According to ωB97X-D3(BJ), gaseous InCpCl2⁻ (doublet, rearranged, anion of: dichloro(cyclopentadienyl)indium) has a charge on the In atom from Hirshfeld population analysis (HPA) of 0.34 e, a net charge on each Cl atom from Hirshfeld population analysis of -0.42 e, an integrated spin density on the In atom (Hirshfeld partitioning) of 0.66 and a per-atom Cl Hirshfeld spin population of 0.09. At the ωB97X-D3(BJ) level, gaseous InMe(nBu)⁺ (singlet, cation of: butyl(methyl)indium) shows a charge on the In atom from Hirshfeld population analysis (HPA) of 0.82 e, a Hirshfeld charge of the methyl ligand of -0.01 e and a Hirshfeld charge on the butyl ligand of 0.18 e. According to ωB97X-D3(BJ), gaseous In(Me-amd)⁺ (doublet, cation of: (N,N'-dimethylacetamidinato)indium) has a charge on the In atom from Hirshfeld population analysis (HPA) of 0.56 e, a Hirshfeld charge on the N,N'-dimethylacetamidinato ligand of 0.44 e, an integrated spin density on the In atom (Hirshfeld partitioning) of 0.00 and a Hirshfeld spin population on the N,N'-dimethylacetamidinato ligand of 1. At the ωB97X-D3(BJ) level, gaseous In(OH) (name: hydroxoindium) shows a charge on the In atom from Hirshfeld population analysis (HPA) of 0.36 e and a Hirshfeld charge on the hydroxyl group of -0.36 e. At the ωB97X-D3(BJ) level, gaseous InCl(PH3) (name: chloro(phosphine)indium) shows a charge on the In atom from Hirshfeld population analysis (HPA) of 0.29 e, a charge on the Cl atom from Hirshfeld population analysis (HPA) of -0.37 e and a Hirshfeld fragment charge q(phosphine) of 0.08 e. According to ωB97X-D3(BJ), gaseous InH3(PMe3)⁻ (doublet, in loosely held pieces, anion of: trihydrido(trimethylphosphine)indium) (remark: the ion is at best metastable) has a charge on the In atom from Hirshfeld population analysis (HPA) of -0.22 e and an integrated spin density on the In atom (Hirshfeld partitioning) of 0.81. At the ωB97X-D3(BJ) level, gaseous InCl3(PMe3) (name: trichloro(trimethylphosphine)indium) shows a charge on the In atom from Hirshfeld population analysis (HPA) of 0.45 e, a net charge on each Cl atom from Hirshfeld population analysis of -0.30 e and a Hirshfeld charge on the trimethylphosphine ligand of 0.46 e. According to ωB97X-D3(BJ), gaseous InH2(NMe2)⁺ (doublet, cation of: (dimethylamido)dihydridoindium) has a charge on the In atom from Hirshfeld population analysis (HPA) of 0.75 e, a Hirshfeld atomic charge of each terminal H bound to the In centre of -0.07 e, a dimethylamido ligand charge (Hirshfeld) of 0.39 e, an integrated spin density on the In atom (Hirshfeld partitioning) of 0.03, an integrated spin density per monoatomic H ligand of the central In (Hirshfeld partitioning) of 0 and a Hirshfeld spin pop. on NMe2 of 0.97.